Ga₅Ir₆Mn in #71 was studied in r²SCAN, where its mean Bader basin volume (Mn) equals 9.3 Å³, its mean Bader basin volume (Ir) equals 18.0 Å³ and its mean Bader basin volume (Ga) equals 9.7 Å³.

Bi17W3O34 in P1 was studied in r2SCAN+U, where its mean Bader basin volume (Bi) equals 20.6 Å³, its mean Bader basin volume (W) equals 9.7 Å³ and its mean Bader basin volume (O) equals 14.5 Å³.

Within r²SCAN, AlAu₂CaSi in #119 is found to have a mean Bader basin volume (Ca) of 14.1 Å³, a mean Bader basin volume (Au) of 30.0 Å³, a mean Bader basin volume (Al) of 7.7 Å³ and a mean Bader basin volume (Si) of 16.4 Å³.

Pd₉Cr₂Mo in #123 was studied in r²SCAN, where its mean Bader basin volume (Mo) equals 13.3 Å³, its mean Bader basin volume (Cr) equals 11.0 Å³ and its mean Bader basin volume (Pd) equals 15.9 Å³.